First-principles data

| Compound | Space group | System | Theory | Result | experiment |
|---|---|---|---|---|---|
| BaRh2Si9 | C2/c, monoclinic | Ge replacing Si (Ge_Si), 4e site at (0, 0.75, 0.25), most favorable growth conditions for the defect | r²SCAN with HSE06 band edges | defect formation energy E^f for a mid-gap Fermi level 0.31 eV | - |
| ditin trisulfide(100) surface | P21/m, monoclinic | S (out of SnS) termination above Sn, from the bulk band edges | r²SCAN+rVV10 | conduction band minimum below the vacuum level 5.47 eV | Sn2S3 (Pnma): electron affinity 3.56 eV (single crystal, 300 K, XPS and IPES) |